DFT results

compound & symmetry & system & functional & remark & theoretical band-gap energy [eV] \\
\hline
Mg2Hg3O5 & I4/mmm & - & HSE06 & - & 0.0 \\
tetragonal Sr2CoO2Cl2 & I4/mmm, No. 139 & - & HISS & doubtful & 2.9 \\
ScAgCuMg & F-43m & - & r2SCAN & - & 0.0 \\
tetragonal Ti4Zn & I4/mmm, No. 139 & ε_biax = +1.2% in the (100) plane & optB86b-vdW & - & 0.0 \\
trigonal ScAlN2 & P3m1, No. 156 & at 2.5 GPa & GW (G0W0 from HSE06) & - & 4.8 \\
LuRhAu2 & P4/mmm & - & BEEF-vdW & - & 0.0 \\
rhombohedral CS14 & R-3m, No. 166 & at 3 GPa & HSE06+D3 & - & 3.4 \\
tetragonal Ga5PSb4 & I-4, No. 82 & - & r2SCAN & - & 0.7 \\